Computed values

When the reaction CCO* → C2* + O* on Ru(0001) is calculated with RPBE//rev-vdW-DF2 (remark: not checked against measurements), the ΔE$_{rxn}$ (species adsorbed separately) is 0.30 eV.
When the reaction SiHCl3* → SiHCl2* + Cl* on Mo(110) is calculated with RPBE//rev-vdW-DF2 (remark: not checked against measurements), the ΔE$_{rxn}$ (species adsorbed separately) is -2.82 eV.